As measured, Mg2Ge (phase not stated) has a Debye temperature of 492 K (single crystal, from elastic constants, calculated from measured elastic constants, sound velocity). According to DFT (r2SCAN), Mg<sub>2</sub>Ge in P-62m (remark: metallic, and in good metals electrons carry most of the heat) has an electronic thermal conductivity κ<sub>e</sub> at 300 K estimated using the Wiedemann-Franz law of 16 W/mK, a K/μ of 1.65, a speed of longitudinal sound waves of 5.60 km/s, a transverse acoustic velocity of 3.24 km/s, a mean acoustic wave velocity of 3.59 km/s, a Debye temperature of 395 K and a glass limit of κ<sub>lat</sub> of 0.92 W/mK. At the r2SCAN+rVV10 level, C<sub>2</sub>H<sub>3</sub>CuN<sub>4</sub>S in P2<sub>1</sub>/c shows a hull distance of 314 meV per atom, a cohesive energy E<sub>c</sub> of 4.34 eV per atom and a crystal density of 2.56 g/cc. According to DFT (r2SCAN), Y<sub>3</sub>Co<sub>2</sub>Al<sub>5</sub> in P4/mbm has a V<sub>zz</sub> at the Co nucleus of 1.21 ×10²¹ V/m², a (V<sub>xx</sub> − V<sub>yy</sub>)/V<sub>zz</sub> at the Co site of 0.05, a magnitude of C<sub>Q</sub>(Co) of 12.3 MHz and a Co NQR frequency ν<sub>NQR</sub> (highest line) of 2.64 MHz. At the r2SCAN shifted to the HSE06 gap level, Ca<sub>2</sub>VO<sub>4</sub>Br in Pbcm shows a refractive index extrapolated to infinite wavelength of 1.95, a clamped-ion dielectric permittivity ε(∞) of 3.79, a RI at 589 nm of 1.99, a long-wavelength birefringence of 0.048, a Δn(589 nm) of 0.052 and a V-number of 29. According to r2SCAN+rVV10, C<sub>4</sub>H<sub>4</sub>N<sub>6</sub>S<sub>2</sub> in C2/c has an E(VB) − E(VB−1) of 0.00 eV. At the DFT (r2SCAN) level, K<sub>2</sub>YNb<sub>5</sub>O<sub>15</sub> in P4/mbm shows an average volume per atom of 13 Å³/atom. At the DFT (r2SCAN) level, La<sub>2</sub>HfPt<sub>4</sub>Ge<sub>3</sub> in P-4m2 shows an imaginary part of the interband dielectric function at 0.5 eV of 80, an imaginary part of the interband dielectric function at 0.75 eV of 42, an imaginary part of the interband dielectric function at 1 eV of 22, an imaginary part of the interband dielectric function at 1.25 eV of 16, an imaginary part of the interband dielectric function at 1.5 eV of 14 and an imaginary part of the interband dielectric function at 2 eV of 13. At the r2SCAN+U shifted to the HSE06 gap level, Rb<sub>3</sub>CrF<sub>7</sub> in P4/mbm shows a refractive index extrapolated to infinite wavelength of 1.52, a clamped-ion dielectric permittivity ε(∞) of 2.31, a RI at 589 nm of 1.54, a long-wavelength birefringence of 0.025, a Δn(589 nm) of 0.028 and a lowest photon energy with direct absorption coefficient α<sub>dir</sub> ≥ 1 μm⁻¹ of 4.67 eV. According to DFT (r2SCAN), Ba<sub>3</sub>Au<sub>4</sub>Al<sub>4</sub> in I-43m has an imaginary part of the interband dielectric function at 0.5 eV of 51, an imaginary part of the interband dielectric function at 0.75 eV of 44, an imaginary part of the interband dielectric function at 1 eV of 41, an imaginary part of the interband dielectric function at 1.25 eV of 23, an imaginary part of the interband dielectric function at 1.5 eV of 23 and an imaginary part of the interband dielectric function at 2 eV of 13. At the r2SCAN+rVV10 level, CrS<sub>2</sub> in P-3m1 shows an optical reflectivity R at 450 nm of 33 %, an optical reflectivity R at 550 nm of 30 %, an optical reflectivity R at 633 nm of 29 % and an optical reflectivity R at 650 nm of 28 %. At the hybrid DFT (HSE06) level, Na<sub>3</sub>CmO<sub>4</sub> in Fmmm shows a theoretical smallest valence-to-conduction band separation at the same k-point of 0.19 eV. According to r2SCAN+rVV10, RbSrCl3 in Pnma has an elastic tensor component C<sub>44</sub> of 6.0 GPa, an elastic tensor component C<sub>55</sub> of 12.4 GPa and an elastic tensor component C<sub>66</sub> of 9.4 GPa. According to DFT (r2SCAN), PrRu4B4 in I4_1/acd has a magnitude of C<sub>Q</sub>(B) of 0.371 MHz and a B NQR frequency ν<sub>NQR</sub> (highest line) of 0.201 MHz. At the DFT (r2SCAN) level, RbCr<sub>5</sub>S<sub>8</sub> in C2/m shows an energy separation to the next valence band of the same spin of 0.09 eV. At the DFT (r2SCAN) level, W<sub>8</sub>Cr in I4/mmm shows an average volume per atom of 15 Å³/atom. According to DFT (r2SCAN), Hf2MnRh in Fm-3m has a 5d-projected electron count per Hf site in the occupied bands of 3.0, a mean energy of the filled hafnium 5d states measured from the Fermi level of -2.76 eV, a 3d-projected electron count per Mn site in the occupied bands of 6.0, a mean energy of the filled manganese 3d states measured from the Fermi level of -1.36 eV, a 4d-projected electron count per Rh site in the occupied bands of 8.2 and a mean energy of the filled rhodium 4d states measured from the Fermi level of -3.79 eV. At the r2SCAN shifted to the HSE06 gap level, CsNaReH<sub>9</sub> in Pnma shows a lowest photon energy with direct absorption coefficient α<sub>dir</sub> ≥ 1 μm⁻¹ of 6.42 eV, a theoretical absorption threshold measured from the band-gap energy of 0.17 eV, a lowest photon energy with direct absorption coefficient α<sub>dir</sub> ≥ 10 μm⁻¹ of 6.77 eV, an optical absorption coefficient for vertical transitions at a wavelength of 589 nm of 0.00 per μm and an ideal PCE at 0.5 μm absorber thickness (direct transitions only) of 0.0 %. At the DFT (r2SCAN) level, LiAgGaF<sub>5</sub> in C2/c shows a shortest Li–F bond length of 1.85 angstrom, a shortest Ga–F bond length of 1.87 angstrom and a shortest Ag–F bond length of 2.44 angstrom. At the DFT (r2SCAN) level, Mg4Pd5In in P4/mmm shows an elastic tensor component C<sub>11</sub> of 111 GPa, an elastic tensor component C<sub>12</sub> of 109 GPa, an elastic tensor component C<sub>13</sub> of 101 GPa, an elastic tensor component C<sub>33</sub> of 134 GPa, an elastic tensor component C<sub>44</sub> of 62.4 GPa and an elastic tensor component C<sub>66</sub> of 64.0 GPa. In the lab, MnAlGe (Cu2Sb type, P4/nmm) shows a saturation moment per atom of 0.567 μB. According to DFT (r2SCAN), MnAlGe in Amm2 has a magnetization M of 0.0 Bohr magnetons per atom. According to DFT (r2SCAN), Ca<sub>2</sub>MgGa<sub>3</sub> in Cm has a ΔH<sub>f</sub> of -0.5 eV per atom. At the DFT (r2SCAN) level, SrAgF<sub>6</sub> in R-3m shows an optical reflectivity R at 450 nm of 30 %, an optical reflectivity R at 550 nm of 19 %, an optical reflectivity R at 633 nm of 14 % and an optical reflectivity R at 650 nm of 13 %. According to r2SCAN+rVV10, Rb<sub>3</sub>Sn<sub>2</sub>Br<sub>4</sub>Cl<sub>3</sub> in Imm2 has an electron effective mass m<sub>n</sub>* (density of states) of 1.4 mₑ, a conduction-band effective DOS at 300 K of 4.2e+19 cm⁻³, a splitting between the lowest and second-lowest conduction bands of 0.00 eV, a hole effective mass m<sub>p</sub>* of 0.34 mₑ, a m*<sub>DOS</sub>,h of 0.80 mₑ and a VB effective density of states at 300 K of 1.8e+19 cm⁻³. At the r2SCAN+U level, CsMgNpF<sub>6</sub> in Imma shows an average volume per atom of 17 Å³/atom.